Simulation summary

With full matrix elements in PBEsol, on HSE06's bands, we obtain for layered hexagonal MgMoN2 a μ_n computed using full matrix elements of 170 cm² V⁻¹ s⁻¹ and a hole mobility calculated with full matrix elements of 600 cm² V⁻¹ s⁻¹.